Computed values

CrTeS (space group P3m1), at 300 K
functional: r2SCAN+rVV10
cutoff frequency for 50% of the phonon heat transport in 100 nm grains: 53 cm^-1
cutoff frequency for 90% of the phonon heat transport in 100 nm grains: 92 cm^-1

Ta2Li16ON8 (space group #148), at T = 600 K
functional: r²SCAN
cutoff frequency for 50% of the phonon heat transport in 100 nm grains: 77 cm^-1
cutoff frequency for 90% of the phonon heat transport in 100 nm grains: 256 cm^-1

Eu2HoTaO6 (space group P21/c), at 600 K
functional: r²SCAN
cutoff frequency for 50% of the phonon heat transport in 100 nm grains: 60 cm^-1
cutoff frequency for 90% of the phonon heat transport in 100 nm grains: 255 cm^-1

6H-perovskite Ru2EuBa3O9, at T = 300 K
functional: r²SCAN
cutoff frequency for 50% of the phonon heat transport in 100 nm grains: 67 cm^-1
cutoff frequency for 90% of the phonon heat transport in 100 nm grains: 246 cm^-1

lithium zinc orthosilicate (Li2ZnSiO4) (space group #31), at T = 300 K
functional: r²SCAN
cutoff frequency for 50% of the phonon heat transport in 100 nm grains: 91 cm^-1
cutoff frequency for 90% of the phonon heat transport in 100 nm grains: 239 cm^-1

BiAgCaSr (space group #216), at T = 300 K
functional: r2SCAN+rVV10
cutoff frequency for 50% of the phonon heat transport in 100 nm grains: 34 cm^-1
cutoff frequency for 90% of the phonon heat transport in 100 nm grains: 115 cm^-1

RuAlSr2O6 (space group #225), at T = 300 K
functional: r²SCAN
cutoff frequency for 50% of the phonon heat transport in 100 nm grains: 150 cm^-1
cutoff frequency for 90% of the phonon heat transport in 100 nm grains: 365 cm^-1

MgCa2Cs3Cl9 (space group #164), at T = 300 K
functional: r2SCAN+rVV10
cutoff frequency for 50% of the phonon heat transport in 100 nm grains: 73 cm^-1
cutoff frequency for 90% of the phonon heat transport in 100 nm grains: 232 cm^-1

LiSr3Be3B3O9F4 (space group #160), at T = 600 K
functional: r²SCAN
cutoff frequency for 50% of the phonon heat transport in 100 nm grains: 69 cm^-1
cutoff frequency for 90% of the phonon heat transport in 100 nm grains: 544 cm^-1

LiFeO2 (space group Pna21), at 300 K
functional: r2SCAN+U
cutoff frequency for 50% of the phonon heat transport in 100 nm grains: 98 cm^-1
cutoff frequency for 90% of the phonon heat transport in 100 nm grains: 205 cm^-1

Ti3Pt4Sb4 (space group I-42m), at 300 K
functional: r²SCAN
cutoff frequency for 50% of the phonon heat transport in 100 nm grains: 57 cm^-1
cutoff frequency for 90% of the phonon heat transport in 100 nm grains: 105 cm^-1

AgScPo2 (space group #164), at T = 300 K
functional: r2SCAN+rVV10
cutoff frequency for 50% of the phonon heat transport in 100 nm grains: 48 cm^-1
cutoff frequency for 90% of the phonon heat transport in 100 nm grains: 169 cm^-1